formula, symmetry, system, method, remark, result, experiment
SrNiF6, "R-3m, no. 166", -, r²SCAN+rVV10, -, mass density 4.57 g/cc; ΔE vs. competing phases -138 meV per atom; atomisation energy per atom 4.31 eV/atom, -
RbLuF4, "P2_1/m, no. 11", -, DFT-PBEsol, -, magnetization M 0.00 μ_B/atom, -
TiCl3, "P-1, no. 2", -, r²SCAN+U, -, ΔHf -1.89 eV/atom, "TiCl3 (phase not stated): formation enthalpy -172.3 kcal/mol (298 K, reduction equilibria)"
HfNiAl, P-62m, -, DFT-PBE, -, mass density 9.28 g/cc; ΔE vs. competing phases -74 meV per atom; atomisation energy per atom 5.51 eV/atom; density of states at the Fermi level 0.35 per eV per atom, -
FeCoIr2, "P4mm, no. 99", -, DFT-r2SCAN, -, calculated bandgap 0.00 eV, -
ThRh2Si2, "I4/mmm, no. 139", -, DFT-r2SCAN, -, mass density 9.62 g/cc; ΔE vs. competing phases -66 meV per atom; atomisation energy per atom 6.37 eV/atom; density of states at the Fermi level 0.54 per eV per atom, -
Ba2TaO3(BO3), "Cc, no. 9", -, DFT-r2SCAN, -, mass density 6.25 g/cc; atomisation energy per atom 6.68 eV/atom, -
TcN4Cl2, "C2/m, no. 12", -, r²SCAN+rVV10, -, largest atom-resolved magnetic moment 0.49 Bohr magnetons; magnetisation μ0M 0.00 T; absolute DOS spin polarization at EF 0.0 %; E(lowest non-FM order) − E(FM) -4 meV per magnetic atom, -
Co2BeSi, "Fm-3m, no. 225", -, DFT-r2SCAN, -, mass density 6.85 g/cc; ΔE vs. competing phases -53 meV per atom; atomisation energy per atom 4.98 eV/atom; density of states at the Fermi level 0.28 per eV per atom, -
ScFe4P2, P42/mnm, no spin, DFT-r2SCAN, -, shear modulus G 120 GPa; E-modulus 306 GPa, -
PdTlPb6, "I4/m, no. 87", -, DFT-r2SCAN, -, mean atomic volume 29.1 A^3/atom, -
YMg2Ga, "Cmcm, no. 63", -, DFT-r2SCAN, -, ΔHf -0.34 eV/atom, -
Gd2Ir3Ga, "R-3m, no. 166", -, DFT-PBE, -, magnetization M 0.00 μ_B/atom, -
CuGeO3, Cc, -, constrained RPA (on PBEsol's bands without spin), -, Hubbard parameter U of the frontier d bands in the constrained random-phase approximation 2.1 eV; frontier d-band interaction-to-bandwidth ratio U/W (cRPA) 1.25; interionic electron-transfer cost normalised to the hopping-induced spread of the orbitals 1.30, -
K3U4O12, "P4mm, no. 99", -, r²SCAN+U, -, calculated smallest direct gap 1.18 eV, -
BaHf2O5, "I4/mcm, no. 140", -, DFT-r2SCAN, -, mean atomic volume 13.6 A^3/atom, -
Ca2Y2BeN4, I4/mmm, start: r²SCAN, GW (G₀W₀@r²SCAN), -, calculated bandgap 1.81 eV, -
RbZn4P3, "P4/mmm, no. 123", -, DFT-PBE, -, magnetization M 0.00 μ_B/atom, -
MnCrF6, "P2_1/c, no. 14", -, r²SCAN+U, -, ΔHf -2.91 eV/atom, -
Ba4Al3Si5, P-6m2, -, DFT-r2SCAN, -, magnetization M 0.00 μ_B/atom, -
K2Pt, "Fm-3m, no. 225", -, r²SCAN+rVV10, -, mass density 4.35 g/cc; atomisation energy per atom 2.61 eV/atom, -
NaPd3Si2, "Imm2, no. 44", -, DFT-r2SCAN, -, magnetization M 0.00 μ_B/atom, -
Nb4CoP, "P4/mcc, no. 124", -, DFT-r2SCAN, -, mass density 8.18 g/cc; ΔE vs. competing phases 74 meV per atom; atomisation energy per atom 6.09 eV/atom; density of states at the Fermi level 0.76 per eV per atom, "density 8.2 g/cm³ (Nb4CoSi type, X-ray density, X-ray diffraction)"
1T-VS2, -, -, DFT-r2SCAN, the magnetic order is undecided, largest atom-resolved magnetic moment 1.06 Bohr magnetons; magnetisation μ0M 0.21 T; absolute DOS spin polarization at EF 84 %; E(lowest non-FM order) − E(FM) 2 meV per magnetic atom, -
Cu3TaSe4, "P-43m, no. 215", -, vdW-DF-cx, -, magnetization M 0.00 μ_B/atom, -
CsPbBiF6, "Ima2, no. 46", -, DFT-r2SCAN, -, magnetization M 0.00 μ_B/atom, -
LiAlS2, "Pna2_1, no. 33", -, r²SCANh, -, ΔHf -1.51 eV/atom, -
Mg2PtH, "I4/mcm, no. 140", -, DFT-PBE, -, ΔHf -0.50 eV/atom, -
Li4BeAs2, "R3m, no. 160", -, DFT-r2SCAN, -, ΔHf -0.64 eV/atom, -
CsMgH3, "Pm-3m, no. 221", -, DFT-HSE06, -, calculated smallest direct gap 4.96 eV, -
PH2Cl, "Pnma, no. 62", -, r²SCAN+rVV10, -, magnetization M 0.00 μ_B/atom, -
KNa2P, Fm-3m, -, AFQMC on cohesion (against r²SCAN), -, AFQMC correction to E_coh 0.03 eV/atom, -